compound & case & functional & remark & result \\
\hline
CH3 adsorbed on Al-terminated γ-TiAl(110) precovered with 7.3 Br per nm² & 1.37 nm² cell & rev-vdW-DF2 & the surface itself rearranges; an adsorbed state may be short-lived; the layer has a lower arrangement that the search missed; may include a further rebuilding of the surface & closest C(ads)–Al(surf) contact 1.99 Å; C–H bond distance in the adsorbate 1.10 Å \\
Al(acac)I adsorbed on Al-terminated NiAl(100) & acac: acetylacetonate & rev-vdW-DF2 & - & closest C(ads)–Al(surf) contact 2.07 Å; closest O(ads)–Al(surf) contact 1.83 Å; longest Al-C bond length in the adsorbate 2.46 Å; length of the longest C-C bond within the adsorbed species 1.52 Å; Al–O bond distance in the adsorbate 1.83 Å; C–O bond distance in the adsorbate 1.60 Å \\